Simulation summary

## NiSi2Sb in C2/m
r2SCAN+rVV10 results
volumetric mass density: 5.55 g/cc
energy relative to competing phases: 45 meV atom⁻¹
atomisation energy per atom: 4.56 eV/atom
density of states at the Fermi energy: 0.24 per eV per atom

## NiCu4P2 in Cmcm
r2SCAN+rVV10 results
volumetric mass density: 7.04 g/cc
energy relative to competing phases: 47 meV atom⁻¹
atomisation energy per atom: 4.22 eV/atom
density of states at the Fermi energy: 0.41 per eV per atom

## monoclinic Cu15Fe3Sc16AlTiO38N in Cm
r2SCAN+U results
volumetric mass density: 4.57 g/cc
energy relative to competing phases: 48 meV atom⁻¹

## orthorhombic MgZrTe3 in Fddd
r2SCAN+rVV10 results
volumetric mass density: 5.51 g/cc
energy relative to competing phases: 74 meV atom⁻¹
atomisation energy per atom: 4.03 eV/atom

## orthorhombic LuFe4Si2 in Pnnm, no spin
DFT (r2SCAN) results
volumetric mass density: 8.57 g/cc
atomisation energy per atom: 4.74 eV/atom
density of states at the Fermi energy: 1.455 per eV per atom

## hexagonal Ti4Cr2AlC5 in P6_3/mmc
DFT (r2SCAN) results
volumetric mass density: 4.90 g/cc
energy relative to competing phases: 4 meV atom⁻¹
atomisation energy per atom: 6.32 eV/atom
density of states at the Fermi energy: 0.21 per eV per atom

## orthorhombic Fe2MoO6 in Pbcn
r2SCAN+U results
volumetric mass density: 5.32 g/cc
energy relative to competing phases: 36 meV atom⁻¹

## triclinic Cu2TaO4 in P-1
r2SCAN+rVV10 results
volumetric mass density: 6.81 g/cc
energy relative to competing phases: 66 meV atom⁻¹
atomisation energy per atom: 5.84 eV/atom

## orthorhombic CaRu2Se5 in Cmc2_1
DFT (r2SCAN) results
volumetric mass density: 6.55 g/cc
energy relative to competing phases: 52 meV atom⁻¹
atomisation energy per atom: 4.34 eV/atom

## tetragonal Ti2TcO6 in P-42_1m
r2SCAN+U results
volumetric mass density: 5.01 g/cc
energy relative to competing phases: 7 meV atom⁻¹

## tetragonal ThCoSn in P4/nmm
DFT (r2SCAN) results
volumetric mass density: 9.70 g/cc
energy relative to competing phases: -13 meV atom⁻¹
atomisation energy per atom: 5.09 eV/atom
density of states at the Fermi energy: 0.45 per eV per atom

## trigonal NaCoTaS3 in P3m1
DFT (r2SCAN) results
volumetric mass density: 5.62 g/cc
energy relative to competing phases: 57 meV atom⁻¹
atomisation energy per atom: 4.82 eV/atom